At the hybrid DFT (HSE06) level, gold incorporated on the nickel sublattice (AuNi) (12-fold site) in monoclinic ZrNi12 (space group C2/m) (1 out of 24) (remark: doubtful: it includes the strain energy of another functional's geometry) shows an energy of substitution of 0.19 eV. According to SOGGA, tetragonal Ce4Cu4O4TeS3 (space group I4mm) (remark: doubtful: it includes the strain energy of another functional's geometry) has a mixing energy relative to CeCuOTe and CeCuOS in the P4/nmm structure of 16.34 meV per atom. According to DFT (r2SCAN), a neutral Sc-on-Mg antisite in MgSc2Al9 (space group P4/mmm) (48-atom cell, from the pure elements) has a formation energy E_f of -2.08 eV. According to DFT-PBEsol, phosphorus incorporated on the antimony sublattice (PSb) in hexagonal Sc2SbBi (space group P63/mmc) (with 25% phosphorus) has a density of electronic states g(E) within roughly 0.4 eV on either side of the Fermi level of 0.339 states/eV per atom. At the DFT-PBEsol level, silver incorporated on the tantalum sublattice (AgTa) in L12 TaRh3 (space group Pm-3m) (1 out of 8) shows a density of electronic states g(E) within roughly 0.4 eV on either side of the Fermi level of 0.751 states/eV per atom. At the DFT-PBEsol level, tungsten incorporated on the zirconium sublattice (WZr) in hexagonal Zr2NiZn3 (space group P63/mmc) (1 out of 12) shows an energy of substitution of 1.48 eV. According to MS-PBEl, Al substituting for Ge (next to 1 S) in SnGe3S2Te2 (space group Pm) (1 in 12) (remark: doubtful: it includes the strain energy of another functional's geometry) has an energy of substitution of -0.35 eV. At the hybrid DFT (HSE06) level, the (100) surface of TiPdAu (space group I4mm) (8.3 Å film) shows a WF of 4.19 eV.